According to a mean-field microkinetic model on r2SCAN+rVV10//rev-vdW-DF2 (worse than guessing on published processes), thermal ALD of RuSi on Ru/Si-terminated CsCl-type RuSi(110) from RuCp2, then SiCl4, then H2 (doses: 10 Pa for 2 s then 100 Pa for 10 s then 100 Pa for 10 s, with 5 s purges) (remark: this model missed its lab check; growth from the precursor alone may be false; the model has no sink for the precursor's carbon, so any that stays limits growth; no growth of RuSi; that may be false, as this functional puts deposition too far uphill; not yet steady) has a net number of Ru atoms deposited per unit area per cycle at 100 °C of 0.00 atoms/nm² and a net number of Si atoms deposited per unit area per cycle at 100 °C of 0.00 atoms/nm².
According to r2SCAN+rVV10 with HSE06 band edges, the W_i defect in ordered Mg0.75Cd0.25Te (P-43m) (atomically ordered alloy) (remark: a lower state may be missing; spin-orbit coupling matters here, and is left out; less sure for a partly filled d or f shell; the host's gap may be too narrow) has a (+2/+1) level relative to the valence band maximum of 1.43 eV, a (+2/+1) level's depth below the conduction band minimum of 1.32 eV, a (+1/0) level relative to the valence band maximum of 1.78 eV and a (+1/0) level's depth below the conduction band minimum of 0.97 eV.
At the ωB97M-V//ωB97X-D3(BJ) level, gaseous WOCl4(py) (name: tetrachlorooxo(pyridine)tungsten) shows a W 5d contribution to the orbital occupied by the extra electron at the optimized anion geometry of 68 %, a Cl 3p contribution to the orbital occupied by the extra electron at the optimized anion geometry of 28 % and an rms radius of the added electron's orbital at the anion equilibrium geometry of 1.7 Å.
At the r2SCAN+rVV10 level, an unsupported 6-cation-layer ZrO2 (101) slab cleaved from the tetragonal P42/nmc phase (orientation indexed to a 3.6 × 3.6 × 5.2 Å cell, clean slab, 1 substitutional Ce at Zr sites in each 45 Å² lateral cell, dopants one cation layer below the surface) (remark: not checked against measurements) shows an effective coordination number averaged over Ce sites of 7.8, an average bond length around cerium of 2.308 Å, a mean Ce Bader charge of 2.40 e and a mean bond-vector change far from the dopant atoms of 0.02 Å.
At the rev-vdW-DF2 level, O in a subsurface interstitial site below the Si-terminated (011) face of RhSi in the MnP structure (lattice parameters b < a < c, adsorbed O at 5.1 atoms/nm² (4 per cell), the weakest-bound one placed in its lowest-energy site up to 2.15 Å deep, others left on the surface) (remark: this method missed its lab check on pure metals; reference state: metastable, as a structure with a displaced host atom lies lower) shows a ΔE vs. O(ads) of 1.16 eV.
According to r2SCAN ΔSCF on r2SCAN+rVV10 geometries, an F atom (bonded to Al of the surface) of reacted CF2 (split into C (on Al and N) and 2 × F (on Al)) on AlN(0001) surface with three F atoms per four surface Al atoms (coverage 1.00 × 10¹⁴ cm⁻²) (remark: not checked against measurements; the slab has an unscreened polarization field; other products may be lower) has a chemical shift ΔEb of the fluorine 1s binding energy relative to fluorine bonded to carbon in CF2 vapour of -4.87 eV, an initial-state component of the F 1s binding energy shift with respect to F bound to C in gaseous CF2 of -3.05 eV and a F 1s core-level shift minus its initial-state part, relative to F bonded to C in gas-phase CF2 of -1.82 eV.
At the rev-vdW-DF2 level, CH3CHCH2 on the (001) face of Al/Cu-terminated η2-CuAl in the b < c < a setting (remark: this method missed its lab check on binding energies) shows a G_ads (harmonic), 10 Pa, 200 °C of 0.04 eV, a G_ads (harmonic), 10 Pa, 300 °C of 0.31 eV and a G_ads (harmonic), 10 Pa, 400 °C of 0.58 eV.
According to DD-r2SCAN, vanadium at the Y position in cubic Y2O3 (6-fold O-coordinated Y site, mean distance 2.28 Å, total magnetic moment 2 μB for q = 0 and 3 μB for q = -1) (remark: such values missed their lab check) has a 0 K emission peak width (FWHM) for capture of a CBM electron by the 0 charge state of 0.65 eV.
According to HSE06//r2SCAN+rVV10, one Y adatom on adsorbate-free anatase TiO2(101) (remark: the same calculation in r2SCAN+rVV10 missed its lab check on barriers; the adatom is metastable, as it's lower once it enters or rearranges the surface; it may sink or react before it hops; the saddle lies beneath the surface; the program warned about an electronic state) has a hopping barrier in the direction with the second-lowest diffusion barrier of 2.685 eV.
At the r2SCAN molecular dynamics level, one impact of a neutral 35 eV Ar atom on amorphous InGaZnO4 (bare surface) (normally incident, aimed 0.86 Å from O at depth 2.0 Å and 1.02 Å from Zn at depth 2.0 Å, substrate temperature 0 K, depths relative to the highest substrate atom, negative above it) (remark: one trajectory, not a mean; a learned potential made the glass) shows an Ek(slab) after 1 fs of 0.00 eV, an Ek(slab) after 6 fs of 0.00 eV, an Ek(slab) after 11 fs of 0.00 eV, an Ek(slab) after 16.1 fs of 0.11 eV, an Ek(slab) after 21.7 fs of 2.68 eV and an Ek(slab) after 24.7 fs of 7.94 eV.
At the r2SCAN on HSE06 geometries level, La on Zr's site next to W on Hf's site in HfZrO4 (Pc) (polar orthorhombic phase, Hf and Zr in alternate (001) planes, charge 0, spin 1/2, about C1 symmetry, nucleus: Zr with 7 O at 2.03 to 2.26 Å, 3.48 Å from the atom with the most spin) shows a spin density integrated over the atom's Voronoi cell of 0.004 electrons.
According to DLPNO-CCSD(T)/CBS//B3LYP-D4 plus ωB97M-V/SMD solvation, OH⁻(aq) cleavage of the Si-C linkage of SiF3-CH=CH2, a cluster representing a low-k film as made or after plasma (plus 3 explicit H2O, etchant conc. 1 M, proceeding associatively) (remark: this method missed its lab check) has a G_rel of the reactant complex (RC) at 25 °C, with the infinitely separated reactants set to zero of 35.5 kJ mol⁻¹, a ΔG of the first intermediate (adduct) vs. separated reactants at 25 °C of -57.4 kJ mol⁻¹, a ΔG_TS2 relative to the free reactants (Si-O bond forming, T = 25 °C) of -14.7 kJ mol⁻¹, a relative free energy at 25 °C of the adduct formed as the second intermediate, with the sum of the isolated reactants set to zero of -12.2 kJ mol⁻¹, a free-energy level of the third transition state relative to the separated reactants, Si-C bond scission with H transfer, 25 °C of 81.2 kJ mol⁻¹ and a ΔG of the product complex vs. separated reactants (25 °C) of -153.7 kJ mol⁻¹.